Computed values

Task: estimate the EAM (force field) result for the (10-10) surface of PtAg5 (P-62m) (12.8 Å film).
Answer: surface formation energy 1.13 J/m²

Task: estimate the r²SCAN result for the (100) surface plane of tetragonal La2SbTe3 (P4/nmm, no. 129) (6.6 Å thick film).
Answer: surface formation energy 0.84 J/m²

Task: estimate the HSE result for the (110) surface plane of cubic Ag2LaY (Fm-3m, no. 225) (13.0 Å thick film) (remark: doubtful: it includes the strain energy of another functional's geometry).
Answer: surface formation energy 0.90 J/m²

Task: estimate the GGA-PBEsol result for the (001) surface of B19 VPt (Pmma) (14.2 Å film).
Answer: surface formation energy 2.32 J/m²

Task: estimate the r²SCAN result for the (101) surface plane of tetragonal CuHf4P (P4/mcc, no. 124) (4.0 Å thick film).
Answer: surface formation energy 1.89 J/m²

Q: What does PET-OMat-S (machine-learned potential) give for the (001) surface plane of monoclinic Fe2Pd5 (C2/c, no. 15) (7.0 Å thick film)?
A: The surface formation energy is 1.69 J/m².

Task: estimate the GGA-PBEsol result for the (001) surface of SrPd4Si2 (P42/mnm) (5.6 Å film).
Answer: surface formation energy 1.46 J/m²

Task: estimate the optB88-vdW result for the (010) surface plane of monoclinic N3Ti2V (P21/m, no. 11) (8.8 Å thick film) (remark: doubtful: it includes the strain energy of another functional's geometry).
Answer: surface formation energy 2.80 J/m²

Task: estimate the PET-OMAD-S (machine-learned potential) result for the (101) surface plane of tetragonal Ag5ScY4 (P4/mmm, no. 123) (10.3 Å thick film).
Answer: surface formation energy 1.29 J/m²

Q: What does PET-OMat-S (machine-learned potential) give for the (11-20) surface plane of rhombohedral ordered ScSe0.5S0.5 (R3m, no. 160) (10.9 Å thick film)?
A: The surface formation energy is 1.00 J/m².

Task: estimate the PET-OMat-S (machine-learned potential) result for the (010) surface plane of orthorhombic GeHfNi (Pnma, no. 62) (7.7 Å thick film).
Answer: surface formation energy 1.94 J/m²

Q: What does GGA-PBEsol give for the (100) surface plane of orthorhombic HfO4W (Cmmm, no. 65) (6.8 Å thick film)?
A: The surface formation energy is 0.83 J/m².

Q: What does r²SCAN give for the (110) surface plane of tetragonal AlCoCuTa (P4mm, no. 99) (9.9 Å thick film)?
A: The surface formation energy is 2.07 J/m².

Q: What does PET-MAD-S 1.6 (machine-learned potential) give for the (010) surface plane of monoclinic Cu2GeHgS3Te (Cm, no. 8) (4.0 Å thick film)?
A: The surface formation energy is 0.43 J/m².

Task: estimate the r²SCAN result for the (001) surface plane of orthorhombic Co2Mo (Cmcm, no. 63) (6.1 Å thick film) (remark: doubtful: it includes the strain energy of another functional's geometry).
Answer: surface formation energy 2.42 J/m²

Task: estimate the MACE-MPA-0 (machine-learned potential) result for the (101) surface plane of tetragonal AlHf8 (I4/mmm, no. 139) (7.8 Å thick film).
Answer: surface formation energy 1.87 J/m²